Computed values

* N$_2$NbTi$_2$W in P4mm: r2SCAN formation energy from the elements -0.62 eV per atom
* CdPSbSr$_2$ in Cmc2$_1$: PET-OMat-S (machine-learned potential) formation energy from the elements -0.87 eV per atom
* Ge2N2S in I4/mmm: WC formation energy from the elements 0.21 eV per atom
* ordered CdS$_{0.75}$Te$_{0.25}$ in Pm: PET-OMat-S+D3(BJ) (machine-learned potential) formation energy from the elements -0.58 eV per atom
* As$_4$Ga$_4$InSb in Cm: HSE06 (remark: doubtful: it includes the strain energy of another functional's geometry) formation energy from the elements -0.38 eV per atom
* ordered PdAl$_{0.5}$In$_{1.5}$ in Pn-3m: PET-OMAD-S (machine-learned potential) formation energy from the elements -0.40 eV per atom
* BiF$_8$Na$_5$ in C2/m: WC formation energy from the elements -2.70 eV per atom
* SrHfSb in I4/mmm: PBEsol formation energy from the elements -0.63 eV per atom
* GeN$_4$SiSr$_2$ in I-4: MACE-MPA-0+D3(BJ) (machine-learned potential) formation energy from the elements -1.05 eV per atom
* BrCLaN$_2$ in P2$_1$/m: r2SCAN formation energy from the elements -1.38 eV per atom
* Al$_4$Ni$_5$Si in P4/mmm: LDA (remark: doubtful: it includes the strain energy of another functional's geometry) formation energy from the elements -0.64 eV per atom
* InRhRuTi in F-43m: PBEsol formation energy from the elements -0.57 eV per atom
* Al$_3$In$_2$P$_4$Sb in Cm: MACE-MPA-0 (machine-learned potential) formation energy from the elements -0.38 eV per atom
* Au$_2$Ba in P6/mmm: LDA formation energy from the elements -0.69 eV per atom
* Zr₂MoRh in #123: PBEsol formation energy from the elements -0.44 eV per atom
* S$_2$SeSn$_4$Te in Cm: MS0 (remark: doubtful: it includes the strain energy of another functional's geometry) formation energy from the elements -0.28 eV per atom
* MgPoTeZn in Cc: r2SCAN formation energy from the elements -0.66 eV per atom
* AgNO$_4$Zn in I-4: TPSS (remark: doubtful: it includes the strain energy of another functional's geometry) formation energy from the elements -0.19 eV per atom
* AsClTe in P6$_3$mc: r2SCAN+D3(BJ) formation energy from the elements -0.39 eV per atom
* ordered Al$_{0.25}$Ga$_{0.75}$P in P3m1: PBEsol formation energy from the elements -0.44 eV per atom
* Al$_3$Ga$_2$N$_3$P$_2$ in R3m: PBEsol formation energy from the elements -0.54 eV per atom
* ordered VSe$_{0.75}$S$_{1.25}$ in Cm: vdW-DF2 formation energy from the elements -0.86 eV per atom
* AlCuO$_6$Si$_2$ in R32: RPA@r2SCAN formation energy from the elements -2.36 eV per atom
* LuNaPoTe in R-3m, 2 + 2 superlattice: r2SCAN+D3(BJ)-ATM+SOC formation energy from the elements -1.30 eV per atom
* GaRh$_2$V in Fm-3m: RPA@PBEsol (remark: doubtful: it includes the strain energy of another functional's geometry) formation energy from the elements -0.57 eV per atom
* CrRuTa$_2$ in Fm-3m: r2SCAN formation energy from the elements -0.27 eV per atom
* CoSi in P6$_3$/mmc: r2SCAN formation energy from the elements -0.23 eV per atom; vs experiment: CoSi (FeSi type, P213): formation enthalpy -0.52 eV/atom
* Ag$_2$Ga$_2$Mg$_2$S$_3$Se$_3$ in P1: optPBE-vdW formation energy from the elements -0.82 eV per atom
* LuHBr2 in P63/mmc: rVV10 formation energy from the elements -1.65 eV per atom
* Ag$_8$BaLa$_2$Sr in Immm: HSE06 formation energy from the elements -0.27 eV per atom
* GaSeI in C2/m: r2SCAN+D3(BJ) formation energy from the elements -0.75 eV per atom
* Ag$_3$EuGa in I4mm: PBEsol formation energy from the elements -0.25 eV per atom